When an isolated Se impurity in eta2-CuAl is calculated with r2SCAN meta-GGA (remark: it replaces Al), the solution energy at the solubility limit is 2.82 eV and the solute relaxation volume is 6.8 Å³ per solute atom.